First-principles data

crystal; space group; case; functional; remark; result
CaPbHf2O6; Imm2; -; DFT-PBEsol; doubtful: two programs disagree under PBEsol; lowest q = 0 optical phonon frequency ν_opt (minus sign if imaginary) -46.74 cm-1
InAl4N5; Imm2; -; DFT-r2SCAN; -; volume 11.3 Å^3/atom
Bi2RuAlO6; R-3; -; MACE-MPA-0 (machine-learned potential); -; volume 12.1 Å^3/atom
KNaYScTe4; P2/m; -; DFT-r2SCAN; doubtful; conduction-band effective mass 0.66 m_0
aluminum arsenide; -; +3% strain along the [110] axis, no transverse cell relaxation; GFN1-xTB (tight binding); -; "strain energy per atom 6.299 meV per atom; uniaxial stress σ (positive in tension) 3.007 GPa"
Zr3MoAu2; P4/mmm; on the lattice of Zr3MoRh2; DFT-r2SCAN; -; "average nearest-neighbor distance 2.839 Å; mean bond length between the Au site and its 14 nearest neighbours 3.070 Å"
CdPb2Se3; P-3m1; -; DFT-HSE06; without LO-TO splitting; highest Γ-point phonon frequency 156 cm-1
YCuAg3Zn2; Fmm2; -; GAM; -; ΔEf -0.05 eV atom⁻¹